Calculated properties

formula	method	remark	desorption rate constant at 200 °C, log10(k/s⁻¹)	desorption rate constant at 300 °C, log10(k/s⁻¹)	desorption rate constant at 400 °C, log10(k/s⁻¹)
AlH$_{2}$I on θ-CuAl$_{2}$(101), Al/Cu termination	detailed balance with unit sticking on optB88-vdW//rev-vdW-DF2	the same calculation in rev-vdW-DF2 missed its lab check on binding energies	1.1	3.9	5.8
AlH(CH$_{3}$)Cl/Ni$_{2}$Al$_{3}$(10-11) (Al-terminated)	detailed balance with unit sticking on optB88-vdW//rev-vdW-DF2	the same calculation in rev-vdW-DF2 missed its lab check on binding energies	-6.7	-2.5	0.4
cyclo[CH$_{2}$CH$_{2}$CH$_{2}$CH$_{2}$CH$_{2}$CH$_{2}$CHCH] surface species on rhodium (100)	detailed balance with unit sticking on rev-vdW-DF2	this method missed its lab check on binding energies	-2.1	1.4	3.8
AlBrCl$_{2}$/D0_23-ZrAl$_{3}$(110) (Al-terminated)	detailed balance with unit sticking on rev-vdW-DF2	this method missed its lab check on binding energies	-6.3	-2.2	0.6
CH$_{3}$CH(CH$_{3}$)NC(CH$_{3}$)NC(CH$_{3}$)CH$_{3}$/NiAl(100) (Al-terminated)	detailed balance with unit sticking on rev-vdW-DF2	this method missed its lab check on binding energies	-16.9	-10.5	-5.9
CuI adsorbed on Al/Cu-terminated η2-CuAl(001) (axes b < c < a)	detailed balance with unit sticking on r²SCAN+rVV10//rev-vdW-DF2	the same calculation in rev-vdW-DF2 missed its lab check on binding energies	-22.0	-15.4	-10.8